r2SCAN+rVV10 run on monoclinic Y6N5 [C2/m] finished: formation energy = -1.84 eV/atom